{"formula": "A15 Cr", "case": "substitutional Zr impurity (12-fold site), 1 out of 32", "xc": "N12", "mean density of states in a window of roughly ±0.4 eV centred on E_F [states/eV per atom]": 0.998}
{"formula": "Mg-In compound MgIn2", "sg": "C2/c", "case": "(001) surface, 6.9 Å thick film", "xc": "HSE06 hybrid DFT", "remark": "doubtful: it includes the strain energy of another functional's geometry", "specific surface energy [J/m2]": 0.64}
{"formula": "V-Mo compound VMo", "sg": "Pm-3m", "case": "(110) surface, 8.6 Å thick film", "xc": "LDA (VWN)", "mean density of states in a window of roughly ±0.2 eV centred on E_F [states/eV per atom]": 0.978}
{"formula": "Ga3AlPAs3", "sg": "P3m1", "case": "neutral Ga-on-P antisite, 32-atom supercell, referenced to the pure elements", "xc": "r2SCAN meta-GGA", "remark": "doubtful", "formation enthalpy [eV]": 2.30}